First-principles data

tetragonal Zr2Zn in I4/mmm by DFT (r2SCAN) -> Zr–Zn nearest-neighbor distance 2.92 Å